First-principles data

Calculations on IrNiSi2 (Pmc21) with PBE yield a B0 of 186 GPa.
Calculations on AuCdSn2 (P-3m1) with PET-MAD-S 1.6 (machine-learned potential) yield a stiffness matrix element C44 of 10.07 GPa, a νH of 0.383, a speed of sound (longitudinal, polycrystalline) of 2.884 km/s, an isotropic aggregate VS of 1.257 km/s and a Debye temperature derived from elastic moduli of 144.3 K.
Calculations on a neutral vacancy on the magnesium sublattice (V_Mg) in ordered Mg₀.₅Cd₀.₅SnO₃ (R3) (40-atom host supercell) with PBE+D3 yield a total spin moment ms of the cell of 2 Bohr magnetons and a largest on-site spin moment of 0.169 Bohr magnetons.
With LDA, we obtain for PtNiAl₂ (Pmn2₁) a DOS near EF (about ±0.2 eV) of 0.351 states/eV per atom.
Calculations on a (110)-oriented slab of RuFe (t ≈ 8 Å, outermost Ru atoms replaced with Os) with PBE+rVV10L yield a DOS near EF (about ±0.2 eV) of 1.323 states/eV per atom, a spin polarization near EF of -28.96 % and a largest on-site spin moment of 2.724 Bohr magnetons.
Calculations on the (010) HfTiN surface (Cmmm) (film 11.2 angstroms in thickness) with RPBE yield a calculated bandgap energy of 0.0 eV.
When InSe (R3m) is measured, the formation enthalpy is -118 kJ/mol, or -0.6115 eV/atom (rhombohedral, 298 K). Calculations on 3R-InSe with rev-vdW-DF2 (remark: doubtful: it includes the strain energy of another functional's geometry) yield a formation energy from the elements of -0.5 eV/atom.
With PBEsol, we obtain for the (10-10) Tl₃InGa₂C₃ surface (P-62m) (film 16.0 angstroms in thickness) a work function Φ of 3.8 eV.
In experiments on undoped ZnSe0.5Te0.5 (alloy, F-43m), the band gap is 2.3 eV. With HSE06@PBE, we obtain for a neutral Te vacancy (site 1 of 3) in Zn2SeTe (P3m1) (36-atom cell) a calculated largest Eg near the Fermi energy of 1.181 eV and a calculated energy of the lowest unoccupied state relative to the highest occupied state of 1.181 eV.
Calculations on O substituting for N in Ta6CN2 (P-31m) (1 in 6) with PBEsol (remark: doubtful: it includes the strain energy of another functional's geometry) yield an energy of substitution of -0.1 eV.
With PBEsol, we obtain for ordered ZnS₀.₅Se₀.₅ (Cm) a volume of 21 Å^3/atom.
Calculations on La₃TiO₆ (P-62m) with LAK yield a DOS near EF (about ±0.4 eV) of 0.392 states/eV per atom, a spin polarization near EF of 56.93 % and a largest on-site spin moment of 0.555 Bohr magnetons.
With PBE, we obtain for Hg substituting for Zn in Cu2ZnSnS4 (I-4) (1 in 4) (remark: doubtful: it includes the strain energy of another functional's geometry) an energy of substitution of 1.4 eV.
With PBE, we obtain for the (010) surface of Ga2Al3Sb5 (Cm) (4.4 Å film) an electron affinity (EA) of 3.8 eV.
With PBEsol, we obtain for substitutional niobium on the titanium site (Nb_Ti) in TiAu₄ (C2/m) (1/6 substitution) (remark: doubtful) a DOS near EF (about ±0.4 eV) of 0.570 states/eV per atom.
With PBEsol, we obtain for the (001) rutile VO₂ surface (P4₂/mnm) (film 4.2 angstroms in thickness) a mean NN distance of 1.799 Å, a distance between the top and bottom atomic planes of the slab of 2.709 Å and a minimum interatomic distance of 1.792 Å.
Calculations on Co₂GaAs (P2₁) with SevenNet-l3i5 (machine-learned potential) yield a formation energy from the elements of -0.3 eV/atom.
Calculations on the (11-20) surface of LuThAl6 (P-6m2) (9.4 Å film) with r²SCAN yield a mean NN distance of 2.797 Å, a distance between the top and bottom atomic planes of the slab of 9.054 Å and a minimum interatomic distance of 2.689 Å.
With LDA, we obtain for MgSn₅O₆ (Cm) an electron band mass of 0.32 m_e.
With PBEsol, we obtain for the (111) PtAg₃ surface (Pm-3m) (film 6.9 angstroms in thickness) a work function Φ of 5.0 eV.
With rev-vdW-DF2, we obtain for a substitutional iodine impurity (I_Te) in trigonal Te (P3₂21) (biaxial ε∥ = +1% on (0001), 11.1% I) a calculated energy of the lowest unoccupied state relative to the highest occupied state of 0.000 eV.
With vdW-DF, we obtain for SnSi₂O₆ (C2) a formation energy from the elements of -2.2 eV/atom.
With LDA, we obtain for the (010) Ta₂NbCN₂ surface (Amm2) (film 18.2 angstroms in thickness) a work function Φ of 4.7 eV.
Calculations on substitutional arsenic on the tellurium site (As_Te) in LaTeF (P4/nmm) (1/8 substitution) with PBE (remark: doubtful: the moment doesn't fit the electron count, so bands are partly filled on this k-mesh) yield a total spin moment ms of the cell of 0.556 Bohr magnetons and a largest on-site spin moment of 0.210 Bohr magnetons.